According to HSE06@PBE, NaBiZr2O6 (R3, #146) (+2% equibiaxial strain in (10-10), other strain components zero) has a computed VBM–CBM gap of 4.79 eV.
At the PBE level, ordered GaP0.25As0.25Sb0.5 (P3m1, #156) shows a computed VBM–CBM gap of 0.00 eV.
According to optB88-vdW, TiSnSe2Te2 (Pm, #6) has a computed VBM–CBM gap of 0.00 eV.
At the rev-vdW-DF2 level, CuSb4AlTe8 (C2/m, #12) shows a computed VBM–CBM gap of 0.00 eV.
According to PBE+D3(BJ), GeGa4Te7 (P-3m1, #164) has a computed VBM–CBM gap of 0.00 eV.
At the HSE06@PBE level, Rb2HfCl6 (Fm-3m) (on the lattice of Cs2HfCl6) shows a computed VBM–CBM gap of 5.80 eV.
According to PBEsol, W2RhCo5 (Amm2, #38) (+1% (100) biaxial strain) has a computed VBM–CBM gap of 0.00 eV.
According to r²SCAN+rVV10, PdTeSe (P3m1, #156) has a computed VBM–CBM gap of 0.00 eV.
At the PBE level, Ba2ZrTaO6 (P4/mmm, #123) shows a computed VBM–CBM gap of 0.00 eV.
At the PBE level, W7Mo (C2/m) (+1% biaxial strain in the (001) plane) shows a computed VBM–CBM gap of 0.00 eV.
According to GW (G0W0@PBE), YScInN3 (P3m1) has a computed VBM–CBM gap of 1.98 eV.
At the PBE level, rock-salt sodium bromide (Fm-3m, #225) (+3% [001] uniaxial strain, lateral dimensions fixed) shows a computed VBM–CBM gap of 3.98 eV. In experiments on unstrained NaBr (Fm-3m), the band gap is 7.4 eV.
At the WC level, Na2SiO3 (sodium metasilicate) (Cmc2_1, #36) (+2% (010) biaxial strain) shows a computed VBM–CBM gap of 3.87 eV.
At the GW (G0W0@LDA) level, ordered Hf0.5Zr0.5O2 (P-4m2, #115) (3 GPa) shows a computed VBM–CBM gap of 6.09 eV.
At the PBE level, VSn2S6 (P-3m1) (+2% biaxial strain in the (0001) plane) shows a computed VBM–CBM gap of 0.00 eV.
According to SCAN, TiTaRuAl (P4mm) (on the lattice of TiTaRuCo) has a computed VBM–CBM gap of 0.00 eV.